Calculated properties

PbGeSi$_4$N$_8$ (space group Pm) was studied in PBE+D3(BJ) (remark: doubtful: it includes the strain energy of another functional's geometry), where its energy of mixing from GeSi2N4 and PbSi2N4 in the Pm structure equals 36.29 meV/atom.